Computed values

DFT (r2SCAN) gives a single beryllium impurity atom in Ni3CoSi8 [#221] an E_sol(Be) of -0.51 eV, an enthalpy of solution of Be at saturation of -0.25 eV and a ΔV per Be atom of -3.8 Å3.